First-principles data

Formula & Space group & Method & Result \\
\hline
Ge$_5$Ir$_4$ & P2$_1$/m & r2SCAN meta-GGA & DOS at E$_F$ with SOC 0.17 per eV per atom \\
Ta6NiGa2 & P-62m & r2SCAN meta-GGA & DOS at E$_F$ with SOC 0.51 per eV per atom \\
B$_2$Co$_2$Ta & I4/mmm & r2SCAN meta-GGA & DOS at E$_F$ with SOC 0.49 per eV per atom; E$_{coh}$ (SOC) 6.33 eV per atom \\
Ta4Rh5Zn & P4/mmm & r2SCAN meta-GGA & DOS at E$_F$ with SOC 0.73 per eV per atom; E$_{coh}$ (SOC) 6.30 eV per atom \\
FeIr$_2$Pd & R$\bar{3}$m & r2SCAN meta-GGA & DOS at E$_F$ with SOC 1.10 per eV per atom \\
MnSe$_3$SnV & Cmcm & r2SCAN meta-GGA & DOS at E$_F$ with SOC 0.37 per eV per atom \\
Pu$_3$Rb$_3$Se$_8$Tl & R$\bar{3}$m & r²SCAN+rVV10 & DOS at E$_F$ with SOC 0.84 per eV per atom \\
AcH$_6$Pd$_4$ & P1 & r2SCAN meta-GGA & DOS at E$_F$ with SOC 0.12 per eV per atom \\
AuNi$_2$Pt & P4/mmm & r2SCAN meta-GGA & DOS at E$_F$ with SOC 0.97 per eV per atom \\
Mo$_5$SnTa$_6$ & Immm & r2SCAN meta-GGA & DOS at E$_F$ with SOC 0.58 per eV per atom \\
Ag$_3$Au$_3$Pt$_2$ & Pmmm & r2SCAN meta-GGA & DOS at E$_F$ with SOC 0.32 per eV per atom \\
Al$_2$Mg$_3$PtY$_3$ & P$\bar{6}$2m & r2SCAN meta-GGA & DOS at E$_F$ with SOC 0.63 per eV per atom; E$_{coh}$ (SOC) 3.87 eV per atom \\
ordered Hf$_{0.5}$Ti$_{2.5}$C$_2$ & C2/m & r2SCAN meta-GGA & DOS at E$_F$ with SOC 0.57 per eV per atom; E$_{coh}$ (SOC) 6.79 eV per atom \\
B$_6$Ir$_8$PdZn & Pmmm & r2SCAN meta-GGA & DOS at E$_F$ with SOC 0.40 per eV per atom \\
GaIrMnPt & I$\bar{4}$m2 & r2SCAN meta-GGA & DOS at E$_F$ with SOC 0.20 per eV per atom \\
Sr4Pt3Ge & Pmm2 & r2SCAN meta-GGA & DOS at E$_F$ with SOC 0.43 per eV per atom \\
ZrTiSbAs & P63mc & r2SCAN meta-GGA & DOS at E$_F$ with SOC 0.33 per eV per atom \\
BaSn$_3$Y & Cmcm & r2SCAN meta-GGA & DOS at E$_F$ with SOC 0.46 per eV per atom \\
As$_4$Cu$_3$PtSr$_2$ & P$\bar{4}$m2 & r2SCAN meta-GGA & DOS at E$_F$ with SOC 0.37 per eV per atom \\
Ag8Al2Sn & C2/m & r2SCAN meta-GGA & DOS at E$_F$ with SOC 0.26 per eV per atom \\
AsCrORa & P4/nmm & r²SCAN+rVV10 & DOS at E$_F$ with SOC 0.63 per eV per atom \\
GeMnTe$_3$ & R$\bar{3}$ & r²SCAN+rVV10 & DOS at E$_F$ with SOC 0.37 per eV per atom \\
YScIr2 & P4/mmm & r2SCAN meta-GGA & DOS at E$_F$ with SOC 0.29 per eV per atom; E$_{coh}$ (SOC) 6.16 eV per atom \\
Al$_2$CoPt & P4/mmm & r2SCAN meta-GGA & DOS at E$_F$ with SOC 0.28 per eV per atom; E$_{coh}$ (SOC) 5.01 eV per atom \\
NiPt$_2$Si & Fmmm & r2SCAN meta-GGA & DOS at E$_F$ with SOC 0.23 per eV per atom; E$_{coh}$ (SOC) 5.37 eV per atom \\
Au$_2$BaInSn & I$\bar{4}$m2 & r2SCAN meta-GGA & DOS at E$_F$ with SOC 0.44 per eV per atom \\
Am$_3$Cl$_3$O$_6$Ta & P6$_3$/m & r2SCAN meta-GGA & DOS at E$_F$ with SOC 0.56 per eV per atom \\
Ni$_4$Sc$_3$Si$_2$Sn$_2$ & Immm & r2SCAN meta-GGA & DOS at E$_F$ with SOC 0.44 per eV per atom \\
Ta3WRu2 & Imma & r2SCAN meta-GGA & DOS at E$_F$ with SOC 0.55 per eV per atom; E$_{coh}$ (SOC) 7.41 eV per atom \\
ErRhSn & P-62m & r2SCAN meta-GGA & DOS at E$_F$ with SOC 0.53 per eV per atom \\
Sr3Ta2O2N4 & I4/mmm & r2SCAN meta-GGA & DOS at E$_F$ with SOC 0.11 per eV per atom \\
Hf$_{27}$P$_{16}$ & Immm & r2SCAN meta-GGA & DOS at E$_F$ with SOC 0.42 per eV per atom; E$_{coh}$ (SOC) 6.22 eV per atom \\